Computed values

compound; space group; theory; elastic constant C33 [GPa]; elastic constant C44 [GPa]; Poisson's ratio (Hill average); longitudinal speed of sound in a polycrystal [km/s]; transverse speed of sound in a polycrystal [km/s]; elastic Debye temperature [K]
trigonal Cs3ClBr2; P-3m1, #164; LDA; 24.28; 15.52; 0.326; 2.749; 1.396; 134.9